Ti5C2N3 (space group P-6m2)
functional: HSE06 hybrid DFT
calculated band gap: 0.00 eV